Relaxed structures from a DFT study of a recoiling N atom in Si2N2O; sinoite structure, axes c < b < a, bonded to 3 Si, 200-atom cell at 0 K, 69° from pointing at a bonded neighbour, on a line that passes 0.2 Å from the O atom 4.1 Å ahead

They can include metastable forms, forms that only their symmetry keeps from distorting, and reference structures, such as a clean host or a free molecule. Many lattices were held, and may come from another functional. Learned potentials proposed many of the starting structures, and made any amorphous part.

A supercell after a recoil (80 N, 40 O and 80 Si atoms), relaxed in r2SCAN:
200
Lattice="8.8825 -5.4931 9.7056 -13.3237 2.7465 4.8528 0 -10.9861 -9.7056" pbc="T T T"
O -0.017 -9.898 -7.555
Si -1.59 -10.21 -7.283
N 1.901 -10.355 -5.597
N -1.931 -10.348 -5.602
N -2.533 -7.61 -5.599
O -0.013 -12.227 -5.111
O -4.446 -9.476 -5.112
O -0.035 -6.718 -5.109
Si -1.575 -11.861 -4.852
Si -6.006 -9.118 -4.863
Si 1.551 -11.866 -4.839
Si -2.876 -9.12 -4.85
Si -1.603 -6.369 -4.847
N -1.929 -11.706 -3.173
N 1.908 -11.718 -3.163
N -11.378 -8.979 -3.17
N -6.383 -9.013 -3.185
N -2.522 -8.972 -3.173
N 2.5 -8.976 -3.177
N -6.993 -6.252 -3.167
N -10.843 -6.227 -3.172
N -1.961 -6.222 -3.168
O 4.409 -12.641 -2.695
O -8.896 -10.033 -2.724
O -0.005 -9.841 -2.671
O -4.473 -7.144 -2.7
O -0.028 -4.353 -2.647
Si -7.321 -10.238 -2.457
Si 2.839 -12.961 -2.415
Si -1.569 -10.191 -2.417
Si 1.562 -10.198 -2.404
Si -11.771 -7.469 -2.421
Si -6.037 -7.474 -2.423
Si -2.897 -7.459 -2.424
Si -7.351 -4.726 -2.415
Si -1.605 -4.7 -2.421
N -6.962 -10.396 -0.793
N -6.407 -7.631 -0.757
N 2.413 -7.63 -0.765
N -2.549 -2.106 -0.753
N 2.494 -13.102 -0.735
N 6.332 -13.107 -0.749
N -1.94 -10.343 -0.743
N 1.912 -10.347 -0.728
N -2.566 -7.601 -0.743
N -10.846 -4.859 -0.745
N -6.99 -4.871 -0.74
N 1.929 -4.878 -0.743
N -1.989 -4.848 -0.748
O 4.411 -14.986 -0.255
O -0.017 -12.223 -0.259
O -4.466 -9.494 -0.264
O 4.408 -9.504 -0.333
O -8.916 -6.737 -0.286
O -0.066 -6.692 -0.305
O -4.493 -3.966 -0.266
O -0.026 -1.225 -0.229
Si 5.98 -14.621 0.001
Si -1.577 -11.856 0.011
Si 1.552 -11.859 0.009
Si -6.03 -9.139 -0.006
Si -2.899 -9.121 0.005
Si 2.871 -9.096 0.019
Si -10.478 -6.373 0.002
Si -7.351 -6.389 -0.002
Si -1.624 -6.36 0
Si 1.506 -6.391 0.002
Si -11.79 -3.627 0.009
Si -6.057 -3.625 0.009
Si -2.927 -3.616 0
Si -1.601 -0.882 0.002
N 2.49 -14.474 1.695
N 6.349 -14.468 1.677
N -6.968 -11.723 1.669
N -1.943 -11.715 1.687
N 1.903 -11.72 1.688
N 6.923 -11.723 1.68
N -6.416 -8.987 1.662
N -2.538 -8.974 1.681
N 2.511 -8.963 1.699
N 1.761 -6.256 1.691
N -6.993 -6.239 1.666
N -1.983 -6.22 1.68
N -11.421 -3.478 1.679
N -6.41 -3.471 1.687
N -2.585 -3.471 1.682
N 2.413 -3.504 1.697
N -10.837 -0.733 1.688
N -7.004 -0.735 1.693
N -1.976 -0.732 1.675
O -4.459 -12.624 2.164
O 4.417 -12.605 2.188
O -0.016 -9.842 2.192
O -4.487 -7.134 2.158
O -8.909 -4.363 2.215
O -0.083 -4.323 2.211
O -4.49 -1.585 2.218
Si -2.889 -12.95 2.435
Si 5.988 -12.953 2.431
Si 2.849 -12.95 2.433
Si -7.347 -10.217 2.43
Si -1.584 -10.197 2.439
Si 1.558 -10.197 2.437
Si -6.057 -7.469 2.433
Si -2.919 -7.461 2.429
Si -10.485 -4.715 2.441
Si -7.336 -4.726 2.431
Si -1.644 -4.703 2.438
Si 1.472 -4.736 2.448
Si -11.781 -1.969 2.44
Si -6.055 -1.959 2.446
Si -2.919 -1.954 2.437
Si -7.339 0.776 2.447
Si 2.761 -7.428 2.485
N 4.321 -6.802 2.492
N -2.537 -13.104 4.112
N 2.487 -13.108 4.111
N 1.91 -10.372 4.115
N 6.893 -10.366 4.107
N -1.959 -10.35 4.112
N -6.416 -7.614 4.106
N -2.576 -7.604 4.109
N 2.351 -7.639 4.146
N 6.397 -7.632 4.062
N -6.894 -4.899 4.067
N -2.005 -4.851 4.113
N 1.861 -4.87 4.124
N -6.423 -2.105 4.137
N -2.53 -2.096 4.109
N 2.495 -2.117 4.116
N -10.845 0.614 4.12
N -6.95 0.618 4.133
O -0.031 -12.228 4.593
O -4.484 -9.491 4.59
O 4.395 -9.415 4.609
O -0.091 -6.693 4.63
O 4.394 -3.972 4.622
O -4.471 -3.923 4.573
Si 5.977 -9.098 4.835
O -8.893 -1.193 4.776
Si -1.597 -11.866 4.859
Si 1.536 -11.876 4.857
Si -6.05 -9.12 4.856
Si -2.92 -9.123 4.858
Si 2.821 -9.119 4.873
Si -7.371 -6.36 4.865
Si -1.656 -6.36 4.868
Si 1.478 -6.377 4.891
Si -6.043 -3.637 4.853
Si -2.913 -3.601 4.861
Si 2.818 -3.646 4.868
Si -10.498 -0.898 4.893
Si -7.321 -0.871 4.921
Si -11.777 1.86 4.864
O -8.651 -4.287 5.853
N -2.552 -8.968 6.535
N 6.338 -8.967 6.523
N -7.01 -6.235 6.538
N -2.008 -6.207 6.542
N 6.909 -6.226 6.516
N -2.576 -3.453 6.546
N 2.454 -3.486 6.542
N 2.476 -8.988 6.555
N 1.864 -6.231 6.561
N -6.302 -3.47 6.551
O -0.035 -9.867 7.027
O -4.492 -7.108 7.049
O 4.393 -7.108 7.034
O -0.058 -4.357 7.04
O -4.465 -1.475 7.031
Si -7.446 -4.675 7.206
Si -1.606 -10.202 7.284
Si -6.066 -7.451 7.288
Si -2.927 -7.456 7.294
Si 2.825 -7.464 7.293
Si 5.965 -7.458 7.274
Si -1.63 -4.7 7.291
Si 1.51 -4.712 7.302
Si -5.957 -2.02 7.316
Si -2.886 -1.926 7.289
Si -10.501 0.735 7.291
N -6.417 -2.111 8.947
N -2.549 -7.604 8.966
N 2.464 -7.604 8.97
N -1.975 -4.852 8.968
N 1.883 -4.854 8.977
N 6.929 -4.862 8.95
N -2.534 -2.092 8.962
O -0.044 -6.715 9.448
O -4.465 -3.912 9.456
Si -1.611 -6.37 9.713
Si 1.522 -6.372 9.718
Si -6.053 -3.661 9.692
Si -2.895 -3.608 9.718
Si 2.847 -3.633 9.719
Si -7.363 -0.898 9.715
N -2.521 -3.477 11.391
O -0.023 -4.355 11.935
Si -6.03 -1.976 12.127
Si -1.596 -4.718 12.151
